AlNbZrC (#187), (112̄0) surface plane, 4.8 Å slab | SOGGA | density of states within about 0.2 eV of the Fermi level 0.630 states/eV per atom
MnNb₄Ta₃ (#123), (110) surface plane, 4.5 Å slab | HISS (remark: doubtful: the cells may be in different spin or electronic states, so their differences needn't come from the stated change) | density of states within about 0.2 eV of the Fermi level 0.666 states/eV per atom
Al₃Ta₂ (#43) | DFT-HSE06 | density of states within about 0.2 eV of the Fermi level 0.454 states/eV per atom
RhIrLa₂Mg₄ (#38), (010) surface plane, 10.4 Å slab | HSE12s | density of states within about 0.2 eV of the Fermi level 0.525 states/eV per atom
Pd₄RuTi₃ (#123), (110) surface plane, 6.7 Å slab | DFT-PBEsol | density of states within about 0.2 eV of the Fermi level 0.918 states/eV per atom
Al₂Au₂Dy (#129) | DFT (LDA) | density of states within about 0.2 eV of the Fermi level 3.714 states/eV per atom | spin polarisation near the Fermi level -88.40 % | largest spin moment on one atom 4.640 μB
Ba2SrCa (P4mm), (110) surface, 10.1 Å film | DFT-PBEsol | density of states within about 0.2 eV of the Fermi level 1.330 states/eV per atom
MgZn2 (C2/c), (001) surface, 12.1 Å film | DFT-PBEsol | density of states within about 0.2 eV of the Fermi level 0.271 states/eV per atom
GaHf₄GeC₂ (#187), (112̄0) surface plane, 8.2 Å slab | DFT-r2SCAN | density of states within about 0.2 eV of the Fermi level 0.581 states/eV per atom
RhNiF₆ (#149), (112̄0) surface plane, 9.5 Å slab | DFT-PBEsol | density of states within about 0.2 eV of the Fermi level 0.668 states/eV per atom | spin polarisation near the Fermi level -70.41 % | largest spin moment on one atom 1.767 μB
Y2Pt6P (R-3m), (0001) surface, 17.0 Å film | DFT-HSE06 | density of states within about 0.2 eV of the Fermi level 0.257 states/eV per atom
ReMoS₃Se (#10), 2D sheet, 1 monolayer | DFT (LDA) | density of states within about 0.2 eV of the Fermi level 0.525 states/eV per atom
Ga₂IrSc (#63), (110) surface plane, 3.8 Å slab | DFT-PBEsol (remark: doubtful) | density of states within about 0.2 eV of the Fermi level 0.490 states/eV per atom
PtIrCa₄ (#15), (001) surface plane, 5.2 Å slab | MS-PBEl | density of states within about 0.2 eV of the Fermi level 0.520 states/eV per atom
ZnCuBa₂ (#194) | DFT-PBEsol | density of states within about 0.2 eV of the Fermi level 0.831 states/eV per atom
Pt₃Rh (#221), (111) surface plane, 9.0 Å slab | WC (remark: doubtful) | density of states within about 0.2 eV of the Fermi level 2.024 states/eV per atom
Ta₄C₂N (#166), (112̄0) surface plane, 4.7 Å slab | DFT-PBEsol | density of states within about 0.2 eV of the Fermi level 0.609 states/eV per atom
Al₂Co₅Ti₃ (#123), (110) surface plane, 4.1 Å slab | DFT-r2SCAN (remark: doubtful) | density of states within about 0.2 eV of the Fermi level 0.832 states/eV per atom | spin polarisation near the Fermi level -21.66 % | largest spin moment on one atom 1.221 μB
Pd₃Hf (#166), (0001) surface plane, 11.5 Å slab | DFT-PBEsol | density of states within about 0.2 eV of the Fermi level 0.249 states/eV per atom
FeTa₅ (#123) | MS-B86bl | density of states within about 0.2 eV of the Fermi level 0.890 states/eV per atom | spin polarisation near the Fermi level 6.53 % | largest spin moment on one atom 1.341 μB
CoNb₂ (#140) | DFT-HSE06 | density of states within about 0.2 eV of the Fermi level 0.631 states/eV per atom
Mg8La, (110) film, about 14 Å thick ({100} on the underlying cubic axes) | DFT-HSE06 | density of states within about 0.2 eV of the Fermi level 0.518 states/eV per atom
NiPdSb (#216), (110) surface plane, 6.2 Å slab | DFT-r2SCAN | density of states within about 0.2 eV of the Fermi level 0.768 states/eV per atom
CaLa2Zn (Immm), (010) surface, 10.8 Å film | DFT-HSE06 | density of states within about 0.2 eV of the Fermi level 0.842 states/eV per atom
titanium monoselenide (#62) | rev-vdW-DF2 | density of states within about 0.2 eV of the Fermi level 0.589 states/eV per atom
Mg5Ga2 (C2/c), (001) surface, 11.3 Å film | DFT-r2SCAN | density of states within about 0.2 eV of the Fermi level 0.371 states/eV per atom
Cu₂Sb₂Se₅ (#12), 2D sheet, 1 monolayer | r2SCAN+D3(BJ) | density of states within about 0.2 eV of the Fermi level 0.526 states/eV per atom
Ni₂DySi₂ (#139) | PBEsol+U | density of states within about 0.2 eV of the Fermi level 0.611 states/eV per atom | spin polarisation near the Fermi level -4.55 % | largest spin moment on one atom 4.986 μB
Ni₄Co₃Mo (#139), (100) surface plane, 6.9 Å slab | DFT-r2SCAN | density of states within about 0.2 eV of the Fermi level 0.977 states/eV per atom | spin polarisation near the Fermi level -24.95 % | largest spin moment on one atom 2.174 μB
ErLiS₂ (#166) | PBEsol+SOC | density of states within about 0.2 eV of the Fermi level 1.104 states/eV per atom | largest spin moment on one atom 2.602 μB | largest orbital moment on one atom, in size 3.212 μB
Co3Pd (I4/mmm), (100) surface, 7.2 Å film | DFT-PBEsol | density of states within about 0.2 eV of the Fermi level 1.200 states/eV per atom | spin polarisation near the Fermi level -70.51 % | largest spin moment on one atom 1.949 μB
Al₂CuSe₄ (#121), (101) surface plane, 4.8 Å slab | optB86b-vdW | density of states within about 0.2 eV of the Fermi level 1.044 states/eV per atom